First-principles data

Compound	Space group	System	Theory	Result
Sc4CoNi2	I4/mmm	(001) surface, slab: large	r2SCAN	r2SCAN-calculated fluorine adsorption energy ΔE_F -2.862 eV
Y3GaO(001) surface	Pnma, #62	-	r2SCAN+rVV10	WF 2.77 eV
Ni2GaO4	Fd-3m	-	r2SCAN, harmonic	softest optical mode frequency at the Γ point (r2SCAN, negative for an unstable mode) 119 cm⁻¹; highest Γ-point phonon frequency without LO-TO splitting (r2SCAN) 689 cm⁻¹; ω_min at cell-doubling q-points (r2SCAN, negative if imaginary) 92 cm⁻¹; max. imag. phonon freq. (r2SCAN, listed as negative, 0 if none) 0 cm⁻¹; maximum phonon frequency (r2SCAN) 689 cm⁻¹; centre of gravity of the r²SCAN vibrational density of states 340 cm⁻¹
La3YO6(111) surface	Ia-3, #206	-	r2SCAN+rVV10	ionization potential (semilocal DFT) 5.27 eV; semi-local DFT electron affinity (EA) 1.90 eV